Simulation summary

Formula	Symmetry	Method	Remark	Energy relative to the composition-weighted average of Pt$_{2}$Ge and Pd$_{2}$Ge in their P-62m forms [meV per atom]
PdPt$_{5}$Ge$_{3}$	Amm2, No. 38	DFT-r2SCAN	doubtful: the cell and its end members may not have kept one structure	-22.56